DFT results

r2SCAN+D3(BJ)-ATM predicts that AuHf3N (Pm-3m, #221) (+2% biaxial strain in (110), no Poisson relaxation) has a density of states within about 0.2 eV of the Fermi level of 0.507 states/eV per atom, an energy relative to the unstrained cell of 17.17 meV/atom and a mean in-plane stress, positive in tension of 7.840 GPa.